We ran DFT-HSE06 on a substitutional Rh impurity at the Ga site in hexagonal GaN (charge +1, spin 1/2, about C1 symmetry, nucleus: Ga with 4 N at 1.93 to 1.97 Å, 3.19 Å from the atom with the most spin) and found that its C_Q(⁶⁹Ga) is 11.4 MHz, its asymmetry parameter η is 0.42, its ∫(ρ↑ − ρ↓) dV over the atom's Voronoi cell is 0.000 electrons, its local s-channel spin population (PAW-sphere projection) is -0.001 electrons, its p-orbital spin population in the atom's PAW sphere is -0.003 electrons and its d-orbital spin population in the atom's PAW sphere is 0.002 electrons.

We ran PBEsol on HSE06 geometries on Ta on Ga's site in β-Ga2O3 (C2/m) (charge +1, spin 1/2, on the Ga site with 6 O at a mean 2.00 Å, about Cs symmetry, nucleus: Ga with 6 O at 1.91 to 2.08 Å, 3.14 Å from the atom with the most spin, mean of 2 alike) (remark: sensitive to the k-mesh) and found that its C_Q(⁶⁹Ga) is 7.54 MHz and its ∫(ρ↑ − ρ↓) dV over the atom's Voronoi cell is 0.025 electrons.